Computed values

crystal	symmetry	functional	result
InCu4Tb	F-43m	r2SCAN	number of electrons in occupied 5d states per Tb atom 2.5; mean energy of the filled terbium 5d states measured from the Fermi level -3.11 eV; number of electrons in occupied 3d states per Cu atom 9.7; mean energy of the filled copper 3d states measured from the Fermi level -3.19 eV; number of electrons in occupied 5s states per In atom 1.2; mean energy of the filled indium 5s states measured from the Fermi level -6.26 eV
Ag2PdMg6	P-3m1	r2SCAN	E_form -0.25 eV per atom
ThCdI6	P-31m	r²SCAN+rVV10	I 5p-band center vs. VBM (occupied states) -1.41 eV
RbBe2CrF8	R-3	r²SCAN+U	E_form -3.31 eV per atom
CsNa2Be6(BO3)5	C2	r2SCAN	elastic modulus c44 68.2 GPa; elastic modulus c55 60.7 GPa; elastic modulus c66 18.3 GPa; elastic modulus c15 -12.3 GPa; elastic modulus c25 8.9 GPa; elastic modulus c35 38.4 GPa
Ba4SbS2	Cmcm	r²SCAN+rVV10	absolute value of the nuclear quadrupole coupling constant of sulfur 1.39 MHz; position of the highest-frequency peak in the sulfur NQR spectrum 0.736 MHz
Li2CeSnS4	P2/m	r2SCAN	N_5d(EF) of Ce in states/(eV·Ce atom) 0.19; N_4f(EF) of Ce in states/(eV·Ce atom) 4.06; N_5s(EF) of Sn in states/(eV·Sn atom) 0.66; N_5p(EF) of Sn in states/(eV·Sn atom) 0.023; N_3p(EF) of S in states/(eV·S atom) 0.25
V2ScYO8	I-4m2	r2SCAN	number of electrons in occupied 4d states per Y atom 1.1; Y 4d-band center vs. VBM (occupied states) -2.68 eV; number of electrons in occupied 3d states per Sc atom 1.1; Sc 3d-band center vs. VBM (occupied states) -2.57 eV; number of electrons in occupied 3d states per V atom 2.9; V 3d-band center vs. VBM (occupied states) -3.12 eV
Zn4ScY	P6/mmm	r2SCAN	ρλ along the worst axis 14.3 ×10⁻¹⁶ Ω m²
AuNi2Ca6	Immm	r2SCAN	reflectivity at 450 nm 55 %; reflectivity at 550 nm 55 %; reflectivity at 633 nm 60 %; reflectivity at 650 nm 62 %
GaFe6Ge	P4/mmm	r2SCAN	Ga magnetic moment -0.09 Bohr magnetons; Ge magnetic moment -0.07 Bohr magnetons
GdCr4Al8	I4/mmm	r2SCAN	shortest Cr–Cr bond length 2.60 angstrom; first-neighbor distance r(Cr–Al) 2.61 angstrom; shortest Al–Al bond length 2.73 angstrom; first-neighbor distance r(Gd–Al) 3.15 angstrom
BaGe	I41/amd	r2SCAN	L* 70; a* 6; color parameter b* -7; chroma (C*ab) 9
ordered Ba0.5Sr0.5AmO3	P21/m	r2SCAN	CBM effective mass 4.30 m₀
4Hc-TaSe2	P63mc	r²SCAN+rVV10	number of electrons in occupied 5d states per Ta atom 3.9; number of electrons in occupied 4p states per Se atom 4.3; mean energy of the filled selenium 4p states measured from the Fermi level -3.19 eV
Ca4ZnTa3N8	R-3m	r2SCAN	N_3d(EF) of Ca in states/(eV·Ca atom) 0.13; N_3d(EF) of Zn in states/(eV·Zn atom) 0.004; N_5d(EF) of Ta in states/(eV·Ta atom) 0.36; N_2p(EF) of N in states/(eV·N atom) 0.055
YCaB12	Fm-3m	r2SCAN	mean ε2 over 800–2500 nm (interband only, no Drude term) 8.9
AlGa3Zn	P-1	r2SCAN	unscreened Drude plasma energy 9.24 eV; smallest principal Drude plasma energy ħω_p 7.91 eV; energy of the lowest-lying plasmon 13.89 eV; −Re(ε)/Im(ε) at a wavelength of 633 nm 1.1; solar absorptivity of the opaque material 14 %; visible light transmission (VLT) through a 10 nm film 7 %
Au2Ag3Pd	P6/mmm	r2SCAN	EFG tensor eigenvalue Vzz for Ag 3.68 ×10²¹ V/m²; electric field gradient asymmetry η at the silver nucleus 0.98
NiScAs	P63mc	r2SCAN	number of electrons in occupied 3d states per Sc atom 2.0; mean energy of the filled scandium 3d states measured from the Fermi level -3.18 eV; number of electrons in occupied 3d states per Ni atom 8.9; mean energy of the filled nickel 3d states measured from the Fermi level -2.48 eV; number of electrons in occupied 4s states per As atom 1.6; mean energy of the filled arsenic 4s states measured from the Fermi level -12.52 eV
Zr2ON2	P1	HSE06	theoretical minimum direct energy gap 2.87 eV; theoretical energy gap including spin-orbit interaction 2.76 eV
HfTiSbAs	P-6m2	r2SCAN	unscreened Drude plasma energy 2.16 eV; smallest principal Drude plasma energy ħω_p 1.83 eV; energy of the lowest-lying plasmon 18.29 eV; solar absorptivity of the opaque material 48 %; visible light transmission (VLT) through a 10 nm film 26 %; spectral width of the hyperbolic regime 0.00 eV
Hf2N	R-3m	r2SCAN	theoretical E_gap 0.00 eV
Ir4ScSr	F-43m	r2SCAN	abs. cross section per particle volume (small sphere in water, 400–700 nm) 9.4 μm²/μm³; abs. cross section per particle volume (small sphere in water, 700–1350 nm) 2.4 μm²/μm³
CrGaF6	R-3	r²SCAN+U	width of the fully spin-polarized energy window below the VBM 2.14 eV; CBM offset between the two spin channels 0.94 eV
MgHoDyS4	Imma	r2SCAN	CBM effective mass 0.47 m₀
GaFeZr4	P4/mcc	r2SCAN	number of electrons in occupied 4p states per Ga atom 2.5; mean energy of the filled gallium 4p states measured from the Fermi level -2.15 eV
K2Mo2O7	C2/m	r2SCAN	E_form -2.22 eV per atom
Zr2Te4O11Br2	P-1	r²SCAN+rVV10	∂Eg/∂p -44.8 meV/GPa; theoretical V(dE_g/dV) 1.34 eV; theoretical direct-gap volume deformation potential aV 1.65 eV; bulk modulus 29.8 GPa
GaPdCaGe2	I-4m2	r2SCAN	shortest Ge–Ge bond length 2.47 angstrom; first-neighbor distance r(Ga–Ge) 2.56 angstrom; first-neighbor distance r(Pd–Ge) 2.56 angstrom; first-neighbor distance r(Ca–Ge) 3.22 angstrom
Cs2PdN2O4Cl2	P-1	r2SCAN	CBM effective mass 3.00 m₀
TaMnTl6S8	P-43m	r²SCAN+rVV10	Mn magnetic moment 1.90 Bohr magnetons